Relaxed structures from a DFT study of N on Te's site at the Te core of the 30° Shockley partial in CdTe (F-43m)

They can include metastable forms and reference structures, such as a clean host or a free molecule. Learned potentials proposed many of the starting structures, and made any amorphous part.

The defect in the dipole's cell (Cd288NTe287, net moment 1 μB), relaxed in r2SCAN:
576
Lattice="24.8616 -22.7179 1.0841 23.4425 22.7179 -1.3517 0 0 18.5481" pbc="T T T"
Cd 33.179 11.861 -0.657
Cd 17.09 11.757 -0.558
Te 17.127 14.623 -0.553
Te 27.873 7.076 -0.455
Cd 30.527 8.049 -0.526
Te 22.476 10.827 -0.489
Te 30.518 10.877 -0.546
Cd 25.149 11.789 -0.486
Te 25.177 14.633 -0.458
Cd 19.82 15.556 -0.471
Cd 27.854 15.605 -0.497
Cd 27.922 4.241 -0.361
Cd 22.473 7.975 -0.449
Te 19.891 18.41 -0.384
Te 27.91 18.441 -0.407
Cd 22.589 19.377 -0.359
Te 30.838 -0.509 -0.145
Cd 25.404 0.453 -0.116
Cd 33.452 0.51 -0.15
Te 22.741 -0.451 -0.049
Cd 31.076 -3.348 0.098
Te 36.618 -4.207 0.196
Te 20.288 -4.133 0.204
Te 17.767 -8.013 0.349
Cd 36.599 -7.095 0.315
Cd 20.398 -6.956 0.26
Cd 15.056 -3.241 0.363
Cd 17.726 -0.011 0.518
Cd 12.435 -7.093 0.619
Cd 39.33 -3.384 0.606
Te 9.752 -8.041 0.746
Te 12.426 -4.297 0.696
Cd 7.149 -3.288 0.867
Te 39.592 -0.504 0.921
Te 47.62 -0.495 0.883
Cd 44.967 0.469 0.93
Te 7.271 -0.455 1.015
Cd 4.632 0.501 1.104
Te 4.887 3.335 1.327
Cd 7.609 4.253 1.341
Cd 39.952 4.376 1.328
Te 7.662 7.106 1.443
Te 39.93 7.178 1.411
Cd 10.379 7.989 1.542
Cd 37.22 0.753 1.566
Te 13.16 3.176 1.609
Te 37.249 3.509 1.639
Cd 34.536 8.136 1.631
Te 34.55 10.948 1.649
Cd 13.075 11.784 1.633
Cd 15.851 4.156 1.72
Te 15.771 7.025 1.715
Te 31.898 7.115 1.787
Cd 18.446 7.97 1.803
Te 18.447 10.833 1.766
Te 26.493 10.835 1.828
Cd 21.129 11.772 1.824
Cd 29.159 11.813 1.775
Te 21.164 14.625 1.847
Te 29.186 14.648 1.812
Te 21.179 3.163 1.906
Cd 31.916 4.292 1.866
Te 23.824 7.007 1.868
Cd 26.481 7.989 1.857
Cd 23.848 15.582 1.863
Cd 26.606 19.406 1.922
Cd 13.723 0.309 1.998
Te 29.291 3.289 1.961
Cd 23.826 4.141 1.955
Te 23.918 18.428 1.952
Cd 20.931 0.265 2.142
Te 26.826 -0.494 2.183
Te 34.849 -0.504 2.181
Cd 29.473 0.461 2.163
N 18.917 -0.529 2.264
Cd 24.412 -18.437 2.448
Te 32.482 -4.264 2.431
Te 24.34 -4.236 2.373
Cd 27.007 -3.328 2.363
Cd 18.985 -2.706 2.424
Te 21.725 -19.417 2.519
Te 24.473 -15.6 2.53
Cd 27.164 -14.654 2.506
Te 27.175 -11.812 2.522
Cd 29.862 -10.882 2.539
Te 21.767 -7.998 2.534
Te 29.842 -8.033 2.488
Cd 24.439 -7.059 2.478
Cd 32.53 -7.127 2.543
Cd 35.173 -3.373 2.477
Cd 19.174 -14.605 2.626
Te 35.246 -11.86 2.615
Cd 21.815 -10.823 2.566
Te 37.947 -8.055 2.649
Te 16.495 -4.183 2.614
Te 19.144 -11.788 2.671
Cd 16.477 -6.994 2.674
Cd 13.792 -10.828 2.849
Cd 40.645 -7.158 2.847
Te 13.813 -8.015 2.908
Te 40.702 -4.287 2.925
Cd 43.42 -3.367 3.02
Cd 11.145 -3.289 3.03
Cd 8.415 -7.088 3.068
Te 8.46 -4.264 3.164
Te 11.246 -0.475 3.246
Te 43.603 -0.516 3.234
Cd 40.988 0.513 3.246
Cd 8.629 0.535 3.308
Te 3.337 -0.47 3.443
Cd 0.675 0.479 3.477
Te 41.189 3.318 3.63
Te 8.974 3.346 3.665
Cd 38.588 8.12 3.742
Cd 11.743 4.2 3.819
Te 11.711 7.06 3.885
Te 35.901 7.21 3.938
Cd 17.833 0.256 3.99
Te 17.246 3.143 4.049
Cd 35.847 4.414 3.97
Cd 14.42 7.944 4.029
Te 14.413 10.823 3.965
Cd 33.178 11.863 3.973
Te 19.812 7.051 4.135
Cd 30.523 8.049 4.104
Te 22.481 10.836 4.143
Te 30.517 10.878 4.087
Cd 17.097 11.761 4.08
Cd 25.155 11.796 4.146
Te 17.129 14.626 4.085
Cd 27.863 15.612 4.136
Te 33.275 3.317 4.19
Cd 19.859 4.201 4.187
Te 27.868 7.072 4.174
Cd 22.486 7.986 4.175
Te 25.186 14.64 4.177
Cd 19.823 15.555 4.166
Te 27.932 18.451 4.228
Te 25.258 3.279 4.284
Cd 27.91 4.236 4.266
Te 19.892 18.41 4.253
Cd 22.59 19.374 4.275
Te 22.714 -0.477 4.399
Cd 25.375 0.442 4.449
Te 15.077 -0.465 4.475
Te 30.844 -0.509 4.495
Cd 33.457 0.51 4.491
Cd 28.431 -18.446 4.741
Te 28.401 -4.26 4.69
Te 20.286 -4.173 4.652
Cd 22.955 -3.285 4.694
Cd 31.078 -3.348 4.733
Te 25.731 -19.4 4.76
Cd 20.434 -18.43 4.845
Te 28.499 -15.602 4.822
Cd 25.828 -10.863 4.838
Te 25.794 -8.026 4.796
Cd 28.472 -7.102 4.8
Cd 20.409 -6.989 4.828
Te 36.617 -4.211 4.832
Te 20.472 -15.602 4.935
Cd 31.201 -14.676 4.853
Cd 23.151 -14.633 4.853
Te 23.145 -11.8 4.88
Te 31.215 -11.822 4.86
Cd 33.915 -10.918 4.937
Te 33.912 -8.046 4.87
Cd 15.057 -3.248 4.877
Cd 17.802 -10.831 4.995
Te 17.767 -8.015 4.992
Cd 36.597 -7.1 4.952
Te 15.127 -11.786 5.156
Cd 12.44 -7.111 5.231
Cd 39.328 -3.386 5.243
Te 12.446 -4.301 5.317
Te 9.751 -8.036 5.375
Cd 7.175 -3.289 5.495
Te 47.611 -0.497 5.509
Te 39.591 -0.506 5.557
Cd 12.598 0.379 5.63
Cd 44.959 0.47 5.562
Te 7.4 -0.453 5.695
Cd 4.726 0.486 5.763
Te 4.918 3.327 5.97
Cd 7.639 4.245 5.995
Cd 39.952 4.376 5.965
Te 39.929 7.178 6.047
Te 7.673 7.096 6.095
Cd 37.223 0.754 6.204
Te 13.052 3.194 6.152
Cd 10.395 7.961 6.229
Te 37.248 3.509 6.275
Cd 15.804 4.001 6.322
Te 15.756 6.919 6.338
Cd 34.526 8.119 6.265
Te 34.53 10.931 6.283
Cd 13.073 11.785 6.272
Te 31.887 7.105 6.419
Cd 18.412 7.934 6.44
Te 18.437 10.802 6.402
Cd 29.171 11.825 6.41
Te 29.191 14.659 6.448
Te 21.237 3.271 6.548
Cd 31.908 4.283 6.499
Te 23.849 7.064 6.505
Cd 26.514 8.017 6.493
Te 26.503 10.857 6.464
Cd 21.118 11.753 6.459
Te 21.159 14.61 6.482
Cd 23.842 15.573 6.498
Te 29.281 3.285 6.591
Cd 23.893 4.219 6.595
Te 23.915 18.42 6.585
Cd 26.603 19.396 6.553
Te 18.791 -0.494 6.694
Te 26.792 -0.49 6.783
Te 34.853 -0.506 6.82
Cd 21.453 0.422 6.769
Cd 29.448 0.454 6.785
Te 24.35 -4.25 6.998
Cd 19.016 -3.302 7.028
Cd 27.016 -3.318 6.993
Cd 24.411 -18.439 7.082
Cd 27.16 -14.653 7.137
Te 21.753 -7.99 7.15
Te 29.844 -8.034 7.123
Cd 24.435 -7.081 7.111
Te 32.483 -4.263 7.066
Cd 35.175 -3.376 7.114
Te 21.725 -19.418 7.154
Te 24.471 -15.601 7.165
Te 27.172 -11.811 7.157
Cd 29.86 -10.883 7.171
Cd 21.812 -10.817 7.195
Cd 32.531 -7.125 7.175
Te 16.348 -4.247 7.24
Cd 19.174 -14.608 7.262
Te 35.251 -11.881 7.267
Te 19.143 -11.79 7.304
Te 37.946 -8.056 7.287
Cd 16.415 -7.053 7.305
Cd 13.772 -10.858 7.486
Cd 40.644 -7.158 7.484
Te 13.757 -8.047 7.552
Te 40.701 -4.287 7.562
Cd 11.16 -3.323 7.65
Cd 8.425 -7.087 7.705
Cd 43.419 -3.366 7.655
Te 8.469 -4.26 7.805
Te 43.603 -0.515 7.87
Cd 40.986 0.511 7.884
Te 3.317 -0.477 8.041
Te 11.466 -0.545 8.008
Cd 8.763 0.478 8.049
Cd 0.659 0.485 8.095
Te 8.998 3.302 8.325
Te 41.188 3.316 8.267
Cd 38.584 8.112 8.378
Cd 11.777 4.054 8.528
Te 11.732 6.956 8.544
Cd 35.843 4.409 8.607
Te 35.896 7.205 8.574
Cd 14.418 7.915 8.64
Te 14.413 10.797 8.592
Cd 33.17 11.842 8.613
Cd 30.527 8.044 8.744
Te 30.508 10.871 8.726
Cd 17.093 11.752 8.712
Te 17.127 14.618 8.719
Te 17.164 3.25 8.761
Te 33.27 3.315 8.824
Cd 19.854 4.183 8.846
Te 19.802 7.039 8.772
Te 27.871 7.075 8.815
Cd 22.477 7.985 8.816
Te 22.475 10.835 8.782
Cd 25.151 11.792 8.784
Te 25.179 14.636 8.814
Cd 19.821 15.552 8.799
Cd 27.857 15.604 8.774
Te 25.277 3.287 8.924
Cd 27.929 4.242 8.907
Te 19.891 18.408 8.886
Te 27.916 18.442 8.864
Cd 22.589 19.375 8.908
Cd 17.411 0.423 8.995
Te 14.695 -0.594 9.081
Te 22.805 -0.485 9.12
Te 30.833 -0.51 9.119
Cd 25.463 0.456 9.113
Cd 33.447 0.507 9.12
Te 28.399 -4.261 9.323
Cd 22.998 -3.314 9.316
Te 25.731 -19.397 9.395
Cd 28.432 -18.444 9.368
Te 25.793 -8.029 9.432
Cd 28.472 -7.104 9.434
Te 20.333 -4.244 9.38
Cd 31.078 -3.349 9.369
Cd 20.434 -18.432 9.481
Te 28.492 -15.6 9.454
Cd 31.188 -14.665 9.484
Cd 23.151 -14.633 9.488
Te 23.142 -11.799 9.511
Te 31.211 -11.813 9.496
Cd 25.827 -10.867 9.476
Te 33.909 -8.035 9.507
Cd 20.421 -7.068 9.491
Te 36.616 -4.211 9.472
Te 20.471 -15.604 9.571
Cd 33.909 -10.901 9.566
Cd 17.796 -10.847 9.629
Te 17.756 -8.03 9.617
Cd 36.599 -7.1 9.592
Cd 14.994 -3.352 9.593
Te 15.12 -11.795 9.793
Cd 12.406 -7.139 9.891
Cd 39.328 -3.386 9.881
Te 9.723 -8.06 10.02
Te 12.363 -4.334 10.002
Cd 7.159 -3.31 10.144
Te 47.615 -0.496 10.138
Te 39.587 -0.505 10.195
Cd 44.963 0.47 10.198
Te 7.311 -0.47 10.294
Cd 4.656 0.499 10.364
Te 4.904 3.331 10.601
Cd 7.623 4.255 10.632
Cd 39.948 4.37 10.601
Te 7.67 7.106 10.714
Te 39.926 7.172 10.684
Cd 37.213 0.748 10.84
Cd 10.388 7.984 10.824
Te 13.137 3.182 10.92
Te 37.244 3.504 10.912
Cd 34.53 8.116 10.905
Te 34.528 10.926 10.924
Cd 13.083 11.77 10.904
Te 15.772 7.029 11.001
Te 18.447 10.83 11.04
Cd 15.801 4.166 11.089
Cd 31.916 4.283 11.139
Te 23.843 7.062 11.143
Te 31.89 7.105 11.059
Cd 18.453 7.969 11.09
Cd 26.509 8.014 11.132
Te 26.496 10.853 11.103
Cd 21.128 11.773 11.098
Cd 29.165 11.817 11.051
Te 21.162 14.625 11.12
Te 29.176 14.65 11.09
Cd 23.846 15.581 11.136
Te 21.233 3.288 11.198
Te 29.29 3.286 11.233
Cd 23.903 4.218 11.233
Te 23.912 18.427 11.221
Cd 26.599 19.405 11.193
Te 18.716 -0.466 11.438
Te 26.831 -0.493 11.446
Cd 21.395 0.45 11.402
Cd 29.482 0.458 11.433
Te 34.839 -0.506 11.455
Cd 13.643 0.363 11.468
Te 24.359 -4.254 11.645
Cd 27.028 -3.325 11.635
Cd 24.411 -18.432 11.719
Te 32.478 -4.263 11.705
Cd 18.983 -3.285 11.692
Te 21.726 -19.417 11.791
Te 24.468 -15.594 11.805
Cd 27.16 -14.652 11.776
Te 27.169 -11.81 11.797
Cd 29.858 -10.881 11.811
Cd 21.817 -10.845 11.842
Te 21.768 -8.018 11.813
Te 29.837 -8.031 11.763
Cd 24.442 -7.085 11.752
Cd 32.527 -7.127 11.817
Cd 35.17 -3.374 11.751
Cd 19.171 -14.615 11.898
Te 35.251 -11.866 11.888
Te 19.141 -11.798 11.939
Te 37.95 -8.066 11.921
Cd 16.417 -7.1 11.947
Te 16.347 -4.285 11.896
Cd 13.77 -10.87 12.128
Cd 40.646 -7.161 12.12
Te 13.753 -8.059 12.196
Te 40.702 -4.29 12.197
Cd 43.42 -3.369 12.291
Cd 8.407 -7.1 12.353
Cd 11.111 -3.29 12.356
Te 8.437 -4.277 12.455
Te 43.602 -0.516 12.503
Cd 40.986 0.512 12.519
Cd 8.589 0.547 12.631
Te 3.318 -0.469 12.683
Te 11.187 -0.488 12.65
Cd 0.659 0.482 12.732
Te 41.188 3.317 12.904
Te 8.968 3.353 12.96
Cd 38.586 8.107 13.018
Cd 11.738 4.199 13.168
Cd 35.846 4.407 13.246
Te 11.711 7.058 13.171
Te 35.898 7.202 13.215
Te 14.415 10.818 13.244
Cd 14.42 7.938 13.33
Cd 33.176 11.855 13.254
Te 17.219 3.271 13.44
Te 19.814 7.064 13.424
Cd 30.53 8.047 13.382
Te 22.478 10.847 13.421
Te 30.515 10.875 13.364
Cd 17.097 11.76 13.358
Cd 25.154 11.798 13.425
Te 17.129 14.624 13.358
Cd 19.823 15.555 13.442
Cd 27.854 15.608 13.418
Te 33.272 3.314 13.466
Cd 19.889 4.214 13.533
Cd 27.929 4.243 13.545
Te 27.874 7.077 13.451
Cd 22.488 8 13.462
Te 25.176 14.64 13.454
Te 19.89 18.41 13.525
Te 27.904 18.444 13.504
Cd 22.587 19.375 13.548
Te 25.277 3.29 13.564
Te 22.792 -0.477 13.734
Cd 25.452 0.457 13.749
Te 30.834 -0.507 13.777
Cd 33.451 0.507 13.768
Te 14.936 -0.504 13.884
Cd 17.575 0.469 13.924
Te 25.728 -19.399 14.029
Cd 28.428 -18.442 14.01
Te 28.397 -4.256 13.971
Te 20.33 -4.237 14.017
Cd 22.992 -3.302 13.955
Cd 31.077 -3.346 14.009
Cd 20.433 -18.429 14.117
Te 28.498 -15.599 14.089
Cd 31.2 -14.673 14.123
Cd 23.148 -14.626 14.132
Te 31.214 -11.819 14.13
Cd 25.824 -10.862 14.116
Te 25.789 -8.024 14.081
Te 33.912 -8.045 14.142
Cd 20.421 -7.061 14.135
Cd 28.469 -7.1 14.077
Te 36.617 -4.211 14.104
Te 20.47 -15.601 14.21
Te 23.138 -11.791 14.17
Cd 33.916 -10.917 14.208
Cd 36.598 -7.1 14.221
Cd 15.034 -3.304 14.239
Cd 17.801 -10.857 14.269
Te 17.764 -8.042 14.259
Te 15.123 -11.8 14.433
Cd 12.418 -7.108 14.533
Cd 39.329 -3.386 14.516
Te 12.403 -4.301 14.64
Te 9.737 -8.047 14.66
Cd 7.144 -3.292 14.786
Te 39.594 -0.506 14.833
Te 47.608 -0.495 14.774
Cd 44.957 0.47 14.832
Te 7.285 -0.459 14.947
Cd 4.643 0.501 15.028
Cd 12.5 0.33 15.144
Te 4.896 3.335 15.243
Cd 39.953 4.375 15.24
Cd 7.622 4.255 15.293
Te 39.932 7.177 15.325
Te 7.666 7.107 15.365
Cd 37.224 0.753 15.481
Te 13.06 3.179 15.467
Cd 10.389 7.967 15.514
Cd 34.527 8.119 15.543
Cd 13.07 11.792 15.545
Te 37.249 3.509 15.552
Te 34.532 10.929 15.562
Te 15.747 6.935 15.65
Te 31.888 7.105 15.699
Cd 18.406 7.939 15.735
Te 18.435 10.807 15.68
Te 26.504 10.858 15.741
Cd 21.116 11.755 15.742
Cd 29.172 11.823 15.689
Te 29.186 14.655 15.726
Cd 15.812 4.02 15.802
Cd 31.911 4.282 15.778
Te 23.855 7.072 15.782
Cd 26.52 8.02 15.771
Te 21.155 14.611 15.76
Cd 23.837 15.574 15.777
Cd 26.59 19.397 15.834
Te 21.254 3.281 15.859
Te 29.284 3.286 15.873
Cd 23.902 4.229 15.877
Te 23.903 18.42 15.862
Te 26.788 -0.483 16.107
Te 34.852 -0.505 16.094
Cd 21.493 0.431 16.094
Cd 29.446 0.456 16.078
Te 32.482 -4.261 16.341
Te 24.344 -4.238 16.289
Cd 27.014 -3.314 16.278
Te 18.847 -0.448 16.296
Te 21.722 -19.417 16.427
Cd 24.407 -18.436 16.352
Te 24.472 -15.599 16.439
Cd 27.161 -14.651 16.409
Te 27.172 -11.809 16.432
Cd 29.861 -10.881 16.444
Te 29.843 -8.032 16.397
Cd 24.429 -7.07 16.396
Cd 32.531 -7.123 16.447
Cd 35.175 -3.375 16.387
Cd 19.019 -3.264 16.353
Cd 19.177 -14.606 16.54
Te 35.249 -11.875 16.539
Cd 21.809 -10.801 16.493
Te 21.746 -7.971 16.485
Te 16.374 -4.271 16.539
Te 19.144 -11.788 16.585
Te 37.946 -8.05 16.559
Cd 16.424 -7.068 16.578
Cd 13.773 -10.86 16.763
Te 13.764 -8.052 16.828
Cd 40.646 -7.156 16.758
Te 40.703 -4.285 16.835
Cd 43.421 -3.365 16.93
Cd 8.416 -7.085 16.991
Cd 11.108 -3.226 16.958
Te 8.446 -4.267 17.085
Te 43.61 -0.514 17.147
Cd 40.993 0.511 17.158
Te 3.288 -0.477 17.328
Cd 8.732 0.42 17.252
Cd 0.637 0.484 17.374
Te 11.328 -0.506 17.494
Te 41.191 3.317 17.542
Te 8.958 3.28 17.597
Cd 38.588 8.12 17.655
Cd 11.734 4.035 17.813
Te 11.719 6.953 17.82
Cd 35.846 4.414 17.883
Te 35.901 7.21 17.851
Cd 14.395 7.939 17.932
Te 14.406 10.818 17.871
Te 19.803 7.03 18.048
Te 17.217 3.035 18.084
Te 33.274 3.318 18.103
Te 25.273 3.286 18.205
Cd 19.78 4.169 18.151
Te 15.101 -0.529 18.31
Cd 28.416 -18.439 18.643
Te 28.398 -4.259 18.603
Cd 22.962 -3.272 18.588
Te 25.718 -19.398 18.667
Te 28.489 -15.596 18.728
Te 25.794 -8.024 18.711
Cd 28.473 -7.102 18.709
Cd 20.436 -18.43 18.756
Te 20.474 -15.601 18.849
Cd 31.186 -14.662 18.76
Cd 23.155 -14.632 18.765
Te 23.147 -11.798 18.793
Te 31.211 -11.81 18.768
Cd 25.83 -10.861 18.753
Cd 33.909 -10.896 18.838
Te 33.91 -8.03 18.778
Cd 17.804 -10.828 18.91
Te 15.13 -11.787 19.068
